Formula	Space group	Case	Functional	Remark	Result
cadmium zinc oxide Cd3ZnO4	P-43m	mobile electrons	r2SCAN + spin-orbit coupling	The undoped crystal's own electrons and holes change the coefficient by 10 μV/K or more up to 10¹⁸ per cm³ at 600 K and up to 10¹⁹ at 900 K, and the second set's often at heavier doping and lower temperature too. Those values hang on the gap, and on giving electrons and holes the same relaxation time. r2SCAN usually makes a gap too narrow. HSE06 gives these bands a gap of 1.21 eV	maximum S²σ/τ at 300 K 0.85 ×10¹⁰ W/(m K² s); maximum S²σ/τ at 600 K 2.7 ×10¹⁰ W/(m K² s); maximum S²σ/τ at 900 K 5.8 ×10¹⁰ W/(m K² s)
Sr3Se2S	P-3m1	p-type carriers	r2SCAN + spin-orbit coupling	-	maximum S²σ/τ at 300 K 6.0 ×10¹⁰ W/(m K² s); maximum S²σ/τ at 600 K 14 ×10¹⁰ W/(m K² s); maximum S²σ/τ at 900 K 24 ×10¹⁰ W/(m K² s)
cadmium zinc tin arsenide CdZnSn2As4	I-4	mobile electrons	HSE06 + spin-orbit coupling	-	maximum PF/τ at 900 K with a Seebeck coefficient of at least 100 μV/K in magnitude 3.9 ×10¹⁰ W/(m K² s)
cesium neodymium oxide CsNdO2	P6_3/mmc	mobile electrons	r2SCAN + spin-orbit coupling	-	maximum S²σ/τ at 300 K 11 ×10¹⁰ W/(m K² s); maximum S²σ/τ at 600 K 32 ×10¹⁰ W/(m K² s); maximum S²σ/τ at 900 K 55 ×10¹⁰ W/(m K² s)
cesium platinum carbide Cs2PtC2	P-3m1	p-type carriers	HSE06 + spin-orbit coupling	-	maximum S²σ/τ at 300 K 56 ×10¹⁰ W/(m K² s); maximum S²σ/τ at 600 K 79 ×10¹⁰ W/(m K² s); maximum S²σ/τ at 900 K 97 ×10¹⁰ W/(m K² s)
ZnPtTeO6	P-31c	mobile electrons	r2SCAN + spin-orbit coupling	-	maximum S²σ/τ at 300 K 12 ×10¹⁰ W/(m K² s); maximum S²σ/τ at 600 K 25 ×10¹⁰ W/(m K² s); maximum S²σ/τ at 900 K 32 ×10¹⁰ W/(m K² s)
strontium aluminum phosphide Sr3Al2P4	C2/c	mobile electrons	r2SCAN + spin-orbit coupling	-	maximum S²σ/τ at 300 K 12 ×10¹⁰ W/(m K² s); maximum S²σ/τ at 600 K 27 ×10¹⁰ W/(m K² s); maximum S²σ/τ at 900 K 38 ×10¹⁰ W/(m K² s)
Ag3InAl2Se6	I-4	electrons	HSE06 + spin-orbit coupling	-	maximum S²σ/τ at 300 K 1.6 ×10¹⁰ W/(m K² s); maximum S²σ/τ at 600 K 4.2 ×10¹⁰ W/(m K² s); maximum S²σ/τ at 900 K 7.2 ×10¹⁰ W/(m K² s)
BaLaAuTe3	Cmcm	electrons	HSE06 + spin-orbit coupling	-	maximum S²σ/τ at 300 K 4.9 ×10¹⁰ W/(m K² s); maximum S²σ/τ at 600 K 13 ×10¹⁰ W/(m K² s); maximum S²σ/τ at 900 K 24 ×10¹⁰ W/(m K² s)
barium yttrium copper selenide BaYCuSe3	Cmcm	p-type carriers	HSE06 + spin-orbit coupling	-	maximum PF/τ at 300 K with a Seebeck coefficient of at least 100 μV/K in magnitude 5.1 ×10¹⁰ W/(m K² s)
Cu2MgSiSe4	Pmn21	electrons	r2SCAN + spin-orbit coupling	-	maximum S²σ/τ at 300 K 6.9 ×10¹⁰ W/(m K² s); maximum S²σ/τ at 600 K 20 ×10¹⁰ W/(m K² s); maximum S²σ/τ at 900 K 31 ×10¹⁰ W/(m K² s)
thallium lead zirconium sulfide Tl2PbZrS4	C2/c	mobile electrons	r2SCAN + spin-orbit coupling	The undoped crystal's own electrons and holes change the coefficient by 10 μV/K or more up to 10¹⁸ per cm³ at 900 K, and the second set's often at heavier doping and lower temperature too. Those values hang on the gap, and on giving electrons and holes the same relaxation time. r2SCAN usually makes a gap too narrow. HSE06 gives these bands a gap of 1.19 eV	maximum S²σ/τ at 300 K 2.5 ×10¹⁰ W/(m K² s); maximum S²σ/τ at 600 K 7.4 ×10¹⁰ W/(m K² s); maximum S²σ/τ at 900 K 14 ×10¹⁰ W/(m K² s)
AgAlSe2	P42/m	electrons	r2SCAN + spin-orbit coupling	-	maximum PF/τ at 300 K with a Seebeck coefficient of at least 100 μV/K in magnitude 3.8 ×10¹⁰ W/(m K² s); maximum PF/τ at 600 K with a Seebeck coefficient of at least 100 μV/K in magnitude 18 ×10¹⁰ W/(m K² s)
barium titanium oxide Ba2TiO4	I4/mmm	p-type carriers	HSE06 + spin-orbit coupling	-	maximum S²σ/τ at 300 K 19 ×10¹⁰ W/(m K² s); maximum S²σ/τ at 600 K 44 ×10¹⁰ W/(m K² s); maximum S²σ/τ at 900 K 57 ×10¹⁰ W/(m K² s)
wurtzite-stannite Cu2HgGeS4	-	mobile electrons	r2SCAN + spin-orbit coupling	The undoped crystal's own electrons and holes change the coefficient by 10 μV/K or more up to 10¹⁸ per cm³ at 600 K and up to 10¹⁹ at 900 K, and the second set's often at heavier doping and lower temperature too. Those values hang on the gap, and on giving electrons and holes the same relaxation time. r2SCAN usually makes a gap too narrow. HSE06 gives these bands a gap of 1.18 eV	maximum PF/τ at 900 K with a Seebeck coefficient of at least 100 μV/K in magnitude 6.4 ×10¹⁰ W/(m K² s)
yttrium carbide Y4C7	P2_1/c	p-type carriers	HSE06 + spin-orbit coupling	-	maximum PF/τ at 300 K with a Seebeck coefficient of at least 100 μV/K in magnitude 6.9 ×10¹⁰ W/(m K² s)
ferruccite (NaBF4)	Cmcm	p-type carriers	r2SCAN + spin-orbit coupling	The holes are so heavy that they may hop rather than move in bands, which the calculation assumes	maximum S²σ/τ at 300 K 19 ×10¹⁰ W/(m K² s); maximum S²σ/τ at 600 K 24 ×10¹⁰ W/(m K² s); maximum S²σ/τ at 900 K 23 ×10¹⁰ W/(m K² s)
CuS2F	C2221	electrons	r2SCAN + spin-orbit coupling	The undoped crystal's own electrons and holes change the coefficient by 10 μV/K or more up to 10²¹ per cm³ at 300 K, up to 10²¹ at 600 K and up to 10²¹ at 900 K, and the second set's often at heavier doping and lower temperature too. Those values hang on the overlap, and on giving electrons and holes the same relaxation time. r2SCAN can close a real gap. HSE06 gives these bands no gap	maximum S²σ/τ at 300 K 0.33 ×10¹⁰ W/(m K² s); maximum S²σ/τ at 600 K 1.3 ×10¹⁰ W/(m K² s); maximum S²σ/τ at 900 K 3.0 ×10¹⁰ W/(m K² s)
lithium niobium oxide Li2Nb4O11	C2/c	p-type carriers	HSE06 + spin-orbit coupling	-	maximum S²σ/τ at 300 K 11 ×10¹⁰ W/(m K² s); maximum S²σ/τ at 600 K 21 ×10¹⁰ W/(m K² s); maximum S²σ/τ at 900 K 24 ×10¹⁰ W/(m K² s)
CdGa4Sb4Se	R3m	p-type carriers	r2SCAN + spin-orbit coupling	The undoped crystal's own electrons and holes change the coefficient by 10 μV/K or more up to 10¹⁸ per cm³ at 600 K and up to 10¹⁹ at 900 K, and the second set's often at heavier doping and lower temperature too. Those values, of which some even have their sign reversed, hang on the gap, and on giving electrons and holes the same relaxation time. r2SCAN usually makes a gap too narrow. HSE06 gives these bands a gap of 0.60 eV	maximum S²σ/τ at 300 K 2.7 ×10¹⁰ W/(m K² s); maximum S²σ/τ at 600 K 8.5 ×10¹⁰ W/(m K² s); maximum S²σ/τ at 900 K 17 ×10¹⁰ W/(m K² s)
magnesium hafnium oxide MgHfO3	R3c	p-type carriers	r2SCAN + spin-orbit coupling	-	maximum S²σ/τ at 300 K 22 ×10¹⁰ W/(m K² s); maximum S²σ/τ at 600 K 33 ×10¹⁰ W/(m K² s); maximum S²σ/τ at 900 K 33 ×10¹⁰ W/(m K² s)
CdAlSbS	R3m	p-type carriers	r2SCAN + spin-orbit coupling	The undoped crystal's own electrons and holes change the coefficient by 10 μV/K or more up to 10¹⁸ per cm³ at 600 K and up to 10¹⁹ at 900 K, and the second set's often at heavier doping and lower temperature too. Those values hang on the gap, and on giving electrons and holes the same relaxation time. r2SCAN usually makes a gap too narrow. HSE06 gives these bands a gap of 0.83 eV	maximum S²σ/τ at 300 K 3.8 ×10¹⁰ W/(m K² s); maximum S²σ/τ at 600 K 11 ×10¹⁰ W/(m K² s); maximum S²σ/τ at 900 K 22 ×10¹⁰ W/(m K² s)
Ba2Ca2P2Se	I4/mmm	electrons	r2SCAN + spin-orbit coupling	The undoped crystal's own electrons and holes change the coefficient by 10 μV/K or more up to 10¹⁹ per cm³ at 900 K, and the second set's often at heavier doping and lower temperature too. Those values hang on the gap, and on giving electrons and holes the same relaxation time. r2SCAN usually makes a gap too narrow. HSE06 gives these bands a gap of 1.00 eV	maximum S²σ/τ at 300 K 3.4 ×10¹⁰ W/(m K² s); maximum S²σ/τ at 600 K 9.3 ×10¹⁰ W/(m K² s); maximum S²σ/τ at 900 K 15 ×10¹⁰ W/(m K² s)
Be2GeSiP4	I-4	mobile electrons	HSE06 + spin-orbit coupling	-	maximum S²σ/τ at 300 K 8.4 ×10¹⁰ W/(m K² s); maximum S²σ/τ at 600 K 26 ×10¹⁰ W/(m K² s); maximum S²σ/τ at 900 K 51 ×10¹⁰ W/(m K² s)
La3Mg2Sb3O14	R-3m	mobile electrons	HSE06 + spin-orbit coupling	-	maximum S²σ/τ at 300 K 2.6 ×10¹⁰ W/(m K² s); maximum S²σ/τ at 600 K 7.2 ×10¹⁰ W/(m K² s); maximum S²σ/τ at 900 K 13 ×10¹⁰ W/(m K² s)
Cs2PdH4	P42/mnm	electrons	HSE06 + spin-orbit coupling	-	maximum S²σ/τ at 300 K 9.6 ×10¹⁰ W/(m K² s); maximum S²σ/τ at 600 K 25 ×10¹⁰ W/(m K² s); maximum S²σ/τ at 900 K 37 ×10¹⁰ W/(m K² s)
BeCdGe2P4	I-4	holes	HSE06 + spin-orbit coupling	-	maximum S²σ/τ at 300 K 13 ×10¹⁰ W/(m K² s); maximum S²σ/τ at 600 K 44 ×10¹⁰ W/(m K² s); maximum S²σ/τ at 900 K 80 ×10¹⁰ W/(m K² s)
barium strontium hafnium oxide BaSr2Hf2O7	I4/mmm	mobile electrons	r2SCAN + spin-orbit coupling	-	maximum S²σ/τ at 300 K 5.5 ×10¹⁰ W/(m K² s); maximum S²σ/τ at 600 K 13 ×10¹⁰ W/(m K² s); maximum S²σ/τ at 900 K 25 ×10¹⁰ W/(m K² s)
NaBaBO3	C2/m	p-type carriers	HSE06 + spin-orbit coupling	The holes are so heavy that they may hop rather than move in bands, which the calculation assumes	maximum S²σ/τ at 300 K 9.9 ×10¹⁰ W/(m K² s); maximum S²σ/τ at 600 K 18 ×10¹⁰ W/(m K² s); maximum S²σ/τ at 900 K 20 ×10¹⁰ W/(m K² s)
cadmium zinc telluride Cd3ZnTe4	P-43m	mobile electrons	HSE06 + spin-orbit coupling	-	maximum S²σ/τ at 300 K 1.3 ×10¹⁰ W/(m K² s); maximum S²σ/τ at 600 K 3.4 ×10¹⁰ W/(m K² s); maximum S²σ/τ at 900 K 6.2 ×10¹⁰ W/(m K² s)
beta-GeS2	P2_1/c	mobile electrons	hybrid DFT (HSE06)	-	maximum S²σ/τ at 300 K 7.7 ×10¹⁰ W/(m K² s); maximum S²σ/τ at 600 K 11 ×10¹⁰ W/(m K² s); maximum S²σ/τ at 900 K 13 ×10¹⁰ W/(m K² s)
Ba2ScO3F	I4mm	mobile electrons	r2SCAN + spin-orbit coupling	-	maximum PF/τ at 900 K with a Seebeck coefficient of at least 100 μV/K in magnitude 15 ×10¹⁰ W/(m K² s)